- Ba2LaIrO6 [C2/m], -0.5% biaxial strain in the (001) plane: CHGNet 0.3.0 (machine-learned potential) energy relative to the unstrained structure 0.192 meV/atom, average in-plane stress (tensile positive) -0.384 GPa
- Ge2Mn2U [I4/mmm], biaxially strained by +3.6% in the (001) plane: MACE-MPA-0 (machine-learned potential) energy relative to the unstrained structure 14.40 meV/atom, average in-plane stress (tensile positive) 3.701 GPa
- O2Si [P2_1/c], -2.25% equibiaxial strain in (100), other strain components zero: PET-OMAD-S (machine-learned potential) energy relative to the unstrained structure 1.993 meV/atom, average in-plane stress (tensile positive) -0.937 GPa
- 3R-CuO2Y, +2.4% equibiaxial strain in (10-10), other strain components zero: PBEsol energy relative to the unstrained structure 15.79 meV/atom, average in-plane stress (tensile positive) 7.202 GPa
- Ti3InN [Pm-3m], -2.4% uniaxial strain along [001], other dimensions held: MS-PBEl energy relative to the unstrained structure 3.127 meV/atom, uniaxial stress (tension positive) -3.834 GPa
- hexagonal Pd2Si, uniaxial strain ε = -0.75% along [11-20]: SevenNet-0 (machine-learned potential) energy relative to the unstrained structure 0.155 meV/atom, uniaxial stress (tension positive) -0.453 GPa
- Ag3CuLaSi2 [Amm2], biaxially strained by -3% in the (001) plane: r2SCAN (remark: doubtful) energy relative to the unstrained structure 13.53 meV/atom
- CaPbSr [Pnma], under +2.4% shear between [010] and [001]: PET-OMat-S (machine-learned potential) energy relative to the unstrained structure 1.348 meV/atom, tangential stress 0.493 GPa
- B-O5Ta2, uniaxial strain ε = -4.5% along [100]: MACE-MPA-0 (machine-learned potential) energy relative to the unstrained structure 18.92 meV/atom, uniaxial stress (tension positive) -10.80 GPa
- In4Te4Zr [P-1], uniaxial strain ε = +1% along [001]: PBEsol energy relative to the unstrained structure 0.423 meV/atom, uniaxial stress (tension positive) 0.450 GPa
- Co4Ga3Mn [Pmmm], biaxially strained by +1.6% in the (100) plane: PBEsol (remark: doubtful) energy relative to the unstrained structure 3.505 meV/atom
- 4H-Ge, under +4.5% shear between [0001] and [11-20]: BLYP energy relative to the unstrained structure 5.617 meV/atom, tangential stress 1.475 GPa
- Au2Ba3P4Zn2 [P-3m1], biaxially strained by -1% in the (0001) plane: optPBE-vdW (remark: doubtful) energy relative to the unstrained structure 1.822 meV/atom
- AlO4W [C2/m], +3% equibiaxial strain in (100), other strain components zero: PBEsol energy relative to the unstrained structure 30.05 meV/atom, average in-plane stress (tensile positive) 15.65 GPa
- BaBi2Zn2 [I4/mmm], uniaxial strain ε = +1% along [110]: r2SCAN (remark: doubtful: the k-mesh, or the interpolation on it, may be too coarse) energy relative to the unstrained structure 0.009 meV/atom, uniaxial stress (tension positive) 0.017 GPa
- C6VZr5 [C2/m], biaxially strained by -0.75% in the (001) plane: PET-OMat-S (machine-learned potential) energy relative to the unstrained structure 1.999 meV/atom, average in-plane stress (tensile positive) -3.489 GPa